r2SCAN+rVV10 predicts that a free-standing (001)-oriented anatase TiO<sub>2</sub> film (I41/amd, 6 cation layers thick) (2×2 supercell, 3 NH<sub>3</sub> adsorbed on each surface per 57 Å² cell) (remark: not checked against measurements; sensitive to the arrangement of H) has a mean bond length of O bound to 3 cations (at the face with the lower vacuum level) of 1.96 Å, a mean Bader charge of O bound to 3 cations (at the face with the lower vacuum level) of -1.20 e, a mean bond length of OH bound to 1 cation (at the face with the lower vacuum level) of 1.95 Å and a mean Bader charge of OH bound to 1 cation (at the face with the lower vacuum level) of -0.65 e. r2SCAN+rVV10 gives a β-Ga<sub>2</sub>O<sub>3</sub>(-201) slab in vacuum (6 cation layers, bulk space group C2/m) (hkl for a 12.2 × 3.0 × 5.8 Å cell, 2×1 in-plane cell, +4 H<sub>2</sub>O per face per 45 Å²) (remark: not checked against measurements) a mean bond length of O bound to 3 cations (at the surface) of 1.89 Å, a mean bond length of OH bound to 1 cation (at the surface) of 1.84 Å and a mean bond length of OH bound to 3 cations (at the surface) of 2.04 Å.